compound  case  functional  remark  ¹⁷O quadrupole coupling constant (C_Q) [MHz]  asymmetry parameter η of the electric field gradient tensor
amorphous 1:1:4 indium-gallium-zinc oxide  O atom (bonded to 1 In, 2 Ga and 1 Zn at 1.91 to 2.28 Å), defect-free, quenched sample 6  r²SCAN  such values missed their lab check; a learned potential made the glass  2.49  0.69
non-crystalline Ga-Zn oxide of metal composition Ga:Zn = 1:2  O atom (bonded to 1 Ga and 2 Zn; 2.69 Å from the defect) at interstitial H (charge -1; as H on metal; nearest metals Zn at 1.6 Å, Zn at 1.6 Å, Ga at 3.0 Å, Zn at 3.5 Å and Zn at 3.6 Å)  r²SCAN  such values missed their lab check; a learned potential made the glass; usually not the lowest form at this charge; includes a lasting rearrangement of the glass  4.83  0.18